Simulation summary

| Compound | Space group | Theory | Elastic shear modulus [GPa] | Young's modulus E [GPa] |
|---|---|---|---|---|
| Mn3Bi | Cmcm | r²SCAN | 31 | 80 |
| monoclinic nickel diphosphide | C2/c | r²SCAN | 76 | 188 |